Compound	Symmetry	Functional	Mean atomic volume [Å3/atom]
HfPtSi2	Pmn21, No. 31	r²SCAN	15